Calculated properties

NiAs-type PtSb [P63/mmc], (10-11) surface; r2SCAN; γ_surf: 0.78 J m⁻²
GeIr4Te7 [R3], (21-31) surface; r2SCAN; γ_surf: 0.74 J m⁻²
NaK3O(211) [Pm-3m, no. 221]; r2SCAN; γ_surf: 0.01 J m⁻²
Ta2NiOs3Rh2 [P4mm], (001) surface, no spin; r2SCAN; γ_surf: 2.75 J m⁻²
Co2NiPt3 [Cmmm], (132) surface; r2SCAN; γ_surf: 1.79 J m⁻²
MoAl7Ag7RbF32(221) [P1, no. 1]; r2SCAN; γ_surf: 0.54 J m⁻²
Ba24SbN7F24(20-1) [Cm, no. 8]; r2SCAN (remark: may be polar); γ_surf: 0.27 J m⁻²
Sc3WRe5 [Imma], (011) surface; r2SCAN; γ_surf: 2.85 J m⁻²
tetragonal arsenic pentoxide(100); r2SCAN+rVV10 (remark: perhaps lowered by a distortion); γ_surf: 0.89 J m⁻²
Pd7BaClF15(111) [Pm, no. 6]; r2SCAN; γ_surf: 0.60 J m⁻²
In2PdY(130) [Cmcm, no. 63]; r2SCAN; γ_surf: 1.05 J m⁻²
Ti6C2N(113) [P4_2/mnm, no. 136]; r2SCAN; γ_surf: 2.66 J m⁻²
TlMgAs(001) [P4/nmm, no. 129]; r2SCAN; γ_surf: 0.22 J m⁻²
Al3SbTe6(11-20) [P-31c, no. 163]; r2SCAN; γ_surf: 0.17 J m⁻²
ZrSi2-type hafnium digermanide(010); r2SCAN; γ_surf: 1.30 J m⁻²
Rh2NiV5(111) [P-4m2, no. 115]; r2SCAN; γ_surf: 2.70 J m⁻²